DFT results

When Si: silicon with 3 O and 1 Si added, structure 4c529a is calculated with PBEsol, the energy from the start is -1.31 eV.
When HfO2: polar orthorhombic HfO2 with 1 Al, 1 La and 1 O added, and 2 Hf removed, in charge state −2, structure 04ea1b is calculated with PBEsol, the energy from the start is -0.29 eV.
When SiC: 4H-SiC with 3 C, 1 P and 1 H added, and 1 Si removed, in charge state +1, structure ef56b2 is calculated with PBEsol, the energy from the start is 1.12 eV.